First-principles data

Crystal	Case	Functional	Angle at Ru between Cl and the center of the Cp ring [deg]
gaseous RuCpCl(CO)2	name: dicarbonylchloro(cyclopentadienyl)ruthenium	ωB97X-D3(BJ)	121